Computed values

Crystal & Symmetry & System & Method & Remark & Result \\
\hline
BaGaSnSb$_{3}$(0 1 0) & P2$_{1}$/m, no. 11 & film thickness 4.5 Å & HSE06 & - & calculated bandgap 0.9 eV \\
Ba$_{2}$RuAlO$_{6}$ & Fm$\bar{3}$m, no. 225 & - & HSE06 & not the ground state & a-axis length 7.866 Å; ρ 6.806 g/cc; mean NN distance 2.129 Å; average bond length from Ba to its 12 closest atoms 2.781 Å \\
Mg$_{4}$HfZrTi$_{2}$O$_{12}$ & R3, no. 146 & - & SevenNet-0+D3(BJ) (machine-learned potential) & - & c$_{44}$ 72.51 GPa; maximum zone-centre phonon frequency ω$_{max}$ of the modelled cell 749.9 cm^-1; excess enthalpy over a mechanical mixture of R3 Mg$_{2}$ZrTiO$_{6}$ and R3 Mg$_{2}$HfTiO$_{6}$ 0.413 meV per atom; Poisson's ratio (Hill) 0.305; longitudinal sound velocity v$_{l}$ (polycrystalline) 7.277 km s⁻¹; polycrystalline transverse sound velocity 3.853 km s⁻¹ \\
ScAg$_{5}$ & P4/mmm, no. 123 & point defect Zn$_{\mathrm{Ag}}$ (next to 9 Ag and 1 Sc), site fraction 1/20 & optB88-vdW & doubtful: it includes the strain energy of another functional's geometry & substitutional energy -0.1 eV \\
Mo$_{3}$PtSeS$_{3}$Te$_{4}$ & R3m, no. 160 & - & HSE06 & - & mean density of states in a window of roughly ±0.4 eV centred on E$_{F}$ 0.197 states/eV per atom \\
B19 TiPd & - & point defect Hf$_{\mathrm{Ti}}$, site fraction 1/16 & SG4 & doubtful: it includes the strain energy of another functional's geometry & substitutional energy -0.2 eV \\
Cd2HgSe2Te & P3m1 & - & PET-OMAD-S (machine-learned potential) & - & cell volume per atom 30 Å³ per atom \\
Ga3Al2P4Sb & R3m & (11-20) surface, 5.9 Å film & LDA & - & calculated bandgap 0.2 eV \\
La$_{2}$InGe & Amm2, no. 38 & - & r2SCAN+SOC & - & mean density of states in a window of roughly ±0.4 eV centred on E$_{F}$ 0.802 states/eV per atom \\
neptunium diboride & P6/mmm, no. 191 & neutral point defect V$_{\mathrm{B}}$, simulation box of 24 atoms & PBEsol & - & mean density of states in a window of roughly ±0.4 eV centred on E$_{F}$ 1.127 states/eV per atom; net spin magnetisation per cell 0.001 Bohr magnetons; largest on-site spin moment 1.629 Bohr magnetons \\
InHBr & C2/m, no. 12 & neutral point defect In$_{\mathrm{i}}$, 36-atom host supercell, chemical potentials taken from the elemental phases & LDA & doubtful: it includes the strain energy of another functional's geometry & defect formation enthalpy ΔH$_{f}$ 1.0 eV \\
PbSiGe6 & I-4 & - & vdW-DF3-opt1 & doubtful: it includes the strain energy of another functional's geometry & ΔE$_{f}$ 0.1 eV/atom \\
ordered ScSe$_{0.5}$S$_{0.5}$ & R3m, no. 160 & - & r²SCAN & - & mean density of states in a window of roughly ±0.2 eV centred on E$_{F}$ 0.201 states/eV per atom; mean magnitude of the group velocity on the Fermi surface 2.624 10⁵ m/s \\
BaMgO$_{2}$ & P3$_{1}$21, no. 152 & - & SevenNet-0 (machine-learned potential) & - & ΔE$_{f}$ -2.6 eV/atom \\
C11b Ti$_{2}$Pd & - & point defect Bi$_{\mathrm{Pd}}$, site fraction 1/9 & r²SCAN & doubtful & substitutional energy 1.7 eV \\
SnSTe & R3m, no. 160 & - & LDA & - & mean density of states in a window of roughly ±0.4 eV centred on E$_{F}$ 0.328 states/eV per atom \\
Ba$_{4}$MnCuSi$_{6}$ & Fmm2, no. 42 & - & r²SCAN & not the ground state & ΔE$_{f}$ -0.4 eV/atom \\
Fr$_{2}$ZnTe$_{2}$ & C2/c, no. 15 & point defect Bi$_{\mathrm{Te}}$, site fraction 1/12 & r2SCAN+D3(BJ)-ATM & - & net spin magnetisation per cell 1 Bohr magnetons; largest on-site spin moment 0.334 Bohr magnetons \\
Nb3In & P4/mmm & Hg substituting for In, 1 in 8 & HSE06 & - & substitutional energy 0.4 eV \\
MgScAu$_{2}$(11$\bar{2}$0) & P6$_{3}$/mmc, no. 194 & film thickness 11.3 Å & r²SCAN & - & surface energy γ 1.2 J/m^2 \\
MoInF$_{6}$ & R$\bar{3}$, no. 148 & point defect W$_{\mathrm{Mo}}$, site fraction 1/4 & MS1 & doubtful: it includes the strain energy of another functional's geometry & substitutional energy 2.4 eV \\
Zr$_{3}$Pd$_{4}$P$_{4}$ & Immm, no. 71 & point defect S$_{\mathrm{P}}$ (8-fold site), site fraction 1/12 & HSE06 & - & substitutional energy 0.3 eV \\
Sc5Bi4Se & I4/mmm & (110) surface, 11.7 Å film & vdW-DF2 & - & mean density of states in a window of roughly ±0.2 eV centred on E$_{F}$ 0.326 states/eV per atom \\
La2BiSbTe2 & P-4m2 & neutral Bi-on-Te antisite, 24-atom cell & r²SCAN & doubtful: the moment doesn't fit the electron count, so bands are partly filled on this k-mesh & calculated energy separation between the highest filled and lowest empty states 0.000 eV \\